Simulation summary

compound	space group	method	remark	result
Ag2Bi2O2SSe	P4mm	rVV10	-	harmonic mean of the directional hole effective masses 0.470 m_0; Hill shear modulus 25.79 GPa; Hill-averaged Young's modulus 69.55 GPa; elastic stiffness coefficient c11 130.4 GPa; elastic stiffness coefficient c12 70.67 GPa
In2S2Te2Zn	P1	PBEsol	-	harmonic mean of the directional hole effective masses 0.217 m_0; Hill shear modulus 17.71 GPa; Hill-averaged Young's modulus 45.04 GPa; highest Γ-point phonon frequency of the simulation cell 296.2 1/cm; Voigt-Reuss-Hill Poisson ratio ν_VRH 0.272; vL (polycrystal) 3.299 km s⁻¹
Rb4AuCl3 (rubidium gold chloride)	Pm-3m	LDA	-	harmonic mean of the directional hole effective masses 1.149 m_0
In3SbTe6Y2	Cm	HSE06	-	harmonic mean of the directional hole effective masses 0.280 m_0; enthalpy of mixing ΔH_mix from the R3m end members InYTe2 and InSbTe2 2.454 meV atom⁻¹
Ba2CCl2N2	C2/m	HSE06	doubtful	harmonic mean of the directional hole effective masses 5.744 m_0
Cd2SnO4	C2/m	LDA	-	harmonic mean of the directional hole effective masses 1.446 m_0
Li4ZrS4 (lithium zirconium sulfide)	I-42m	r2SCAN	-	harmonic mean of the directional hole effective masses 1.642 m_0
ordered Hg0.25Mg0.75O	P-4m2	PBEsol	doubtful	harmonic mean of the directional hole effective masses 1.083 m_0